Simulation summary

Compound; Symmetry; System; Method; Remark; Result
gas-phase reaction Si(CH3)3(NHSi(CH3)3) + cyclo[OSiH2OSiH2] → Si(CH3)3(NHSiH2OSiH2OSi(CH3)3); -; "second reactant: a molecular model of a siloxane ring of two Si; surface modeled: silica"; transition-state theory with Eckart tunneling on ωB97M-V//ωB97X-D3(BJ); not checked against measurements; "log10(k∞/k_coll) at 100 °C -13.3; log10(k∞/k_coll) at 200 °C -12.0; log10(k∞/k_coll) at 300 °C -11.2; log10(k∞/k_coll) at 400 °C -10.6"
In₂O₃:Zr (Ia-3, 6.25% of In sites, [Zr] = 1.9×10²¹ cm⁻³); -; neutral dopants periodically arranged on sites of symmetry 2 with 6-fold oxygen coordination, undoped lattice constants from r2SCAN, SOC omitted; HSE06 on r²SCAN geometries; "not checked against measurements; another form is close in energy, and other methods may prefer it"; Fermi level relative to the conduction band minimum 1.647 eV
Mo(NH)F₅* → Mo(NH)F₄* + F* on the Mo/N-terminated β-Mo₂N(001) surface; -; -; r²SCAN+rVV10//rev-vdW-DF2; "the same calculation in rev-vdW-DF2 missed its lab check; may include the slab's own magnetism"; transition-state energy relative to the adsorbed reactant 0.38 eV
niobium telluride (Nb₃Te); Pm3̄n; at the r2SCAN equilibrium geometry; r²SCAN+SOC; -; Fermi velocity averaged over the Fermi surface 5.44 ×10⁵ m/s
4H-SiC; -; complex formed by a vacancy on the carbon sublattice and a titanium atom occupying a silicon lattice site, 4H polytype, charge -1, spin 1/2, on the hexagonal site of C and the quasi-cubic site of Si, about Cs symmetry, nucleus: Si with 3 C at 1.90 to 1.91 Å and 1 Ti at 2.63 Å, 2.63 Å from the atom with the most spin; HSE; -; "local spin population from Voronoi analysis 0.014 electrons; net s-electron spin within the atom's projector augmented-wave sphere -0.004 electrons; p-orbital spin population in the atom's PAW sphere -0.008 electrons; integrated d spin density inside the atomic PAW sphere 0.006 electrons"
the aqueous cleavage of the Si-O bond of SiF3-OSi(OH)2F (a cluster model of SiO2) by F⁻; -; 3 further explicit waters, etchant at 1 mol/L, associative path; LC-ωPBE-D3(BJ)/SMD//B3LYP-D4; this method missed its lab check; "G_rel of the reactant complex (RC) at 25 °C, with the infinitely separated reactants set to zero 14.7 kJ/mol; G_rel of the 1st intermediate (adduct, T = 25 °C, referenced to separated reactants) -42.5 kJ/mol; free energy of the second transition state (formation of the Si–O bond) relative to the isolated reactants at 25 °C -16.0 kJ/mol; Gibbs free energy of the second intermediate (adduct) relative to the separated reactants at 25 °C -34.7 kJ/mol; TS3 free energy relative to infinitely separated reactants (Si–O scission with 2 H transfers, T = 25 °C) 1.0 kJ/mol; ΔGPC relative to isolated reactants (T = 25 °C) -30.8 kJ/mol"
Fe6 cluster adsorbed on the bare TiN(111) surface with Ti termination; -; non-reacted adsorption configuration; RPBE; "the same calculation in r2SCAN+rVV10 missed its lab check; the slab's magnetism may be an artefact; its magnetic state differs between methods"; energy of the heaped or upright form less the flat-lying form 0.34 eV
ordered Hf₀.₅Zr₀.₅O₂; Pc; complex formed by an interstitial hydrogen atom and an interstitial hydrogen atom, polar orthorhombic phase, Hf and Zr in alternate (001) planes, charge 0, C1 symmetry, local vibrational mode: the 3rd highest of 4, mainly a rattling of the whole H2 molecule; PBEsol at r²SCAN's lattice; -; harmonic wavenumber ν̃ 953 1/cm
gas-phase reaction InMe(OMe)2 → In(OMe)2 + Me; -; -; PBE0-D3(BJ); not checked against measurements; "DH_298 (bond dissociation enthalpy) 245.1 kJ/mol; ΔrS(298 K, 1 bar) 138 J/(mol K)"
silicon at the coincidence-lattice interface between the (110) face of Mo and the (001) face of TiN; -; 1 solute per 0.84 nm², 12:10 surface unit cell match, twist angle 26.2°, TiN strain -1.9% and -4.1%; r²SCAN; "not checked against measurements; an idealized interface, with no sites tried inside the TiN; the fracture surfaces are metastable"; solute segregation energy to the free TiN fracture surface relative to a substitutional site in bulk Mo (negative if bound) 1.46 eV
(111) surface of silicon with one H atop every top-layer Si atom; -; etch step (*Si)GeBr3 + HF(g) → *SiH + GeBr3F(g) (HF breaking the last Ge-Si back bond), in-plane supercell area: 1.15 nm2; rev-vdW-DF2//r²SCAN+rVV10; "r2SCAN+rVV10 missed its lab check on barriers; a lower path may exist"; "activation energy from the adsorbed state 2.24 eV; transition state energy with respect to the separated reactants 2.00 eV; transition-state energy relative to the adsorbed products 1.89 eV"
V_O in a-Ga-Zn-O (Ga:Zn = 1:5); -; 150-atom model no. 1; r²SCAN; "a learned potential made the glass; not checked against measurements; the RPA puts such levels lower in energy; corrected for the glass's own relaxation"; CTL (+2/0) depth from the CBM, most stable site at each charge -0.31 eV
gas-phase reaction GaCpMe2 → GaCpMe + Me; -; -; PBE0-D3(BJ); -; "length of the Ga-C bond to the dissociating ligand before dissociation 1.963 Å; total Wiberg-Mayer bond order to the dissociating ligand 0.87; compliance-based force constant of the bond that breaks 227 N/m; total Bader charge of the departing ligand in the reactant complex -0.42 e; non-ZPE-corrected dissociation energy to fragments in their unrelaxed geometries 351 kJ/mol"
bare Ru(0001) surface; -; "bis(2,4-dimethylpentadienyl)ruthenium adsorbed on a full inhibitor layer of acetylacetone (enol) (bound by Hacac → C5H7O2* + ½ H2; 2.5 per nm²), 1.57 nm² periodic slab model"; transition-state theory on rev-vdW-DF2//r²SCAN+rVV10; "not checked against measurements; with estimated vibrations"; log10 k_des (k_des in s⁻¹) for desorption of the intact molecule at 150 °C 11.6
TiO₂ (rutile); -; (100) film strained 25% of the way to the lattice of WO2, space group C2, the ideal rutile cell's axes, single domain at 0 K and fixed strain; GGA-PBEsol; "the same calculation in r2SCAN+rVV10 missed its lab check; its symmetry isn't settled; undoped rutile TiO2 comes out much too soft"; "average total (electronic + ionic) dielectric constant 305; static out-of-plane permittivity 203; εa(0) 203; static permittivity εb 270; static dielectric tensor component εcc 441"
the gas-phase dissociative electron attachment e⁻ + Te(SiMe3)2 → Te(SiMe3)⁻ + SiMe3; -; -; ωB97M-V//ωB97X-D3(BJ); not checked against measurements; reaction threshold energy from thermochemistry at 0 K 0.85 eV